First-principles data

DFT-r2SCAN predicts that Cs2 I6 Ru1 [Fm-3m] has a net magnetization of 0.2 Bohr magnetons per atom. HISS predicts that FeGe2 [I4/mcm] has a net magnetization of 0.7 Bohr magnetons per atom. DFT-HSE06 gives Ce1 Li3 Sb2 [P-3m1] ([11-20]–[1-100] shear strain: +3.6%) a net magnetization of 0.2 Bohr magnetons per atom. DFT-HSE06 gives Mo1 Se8 Ta1 Ti2 [Cm] a net magnetization of 0.1 Bohr magnetons per atom.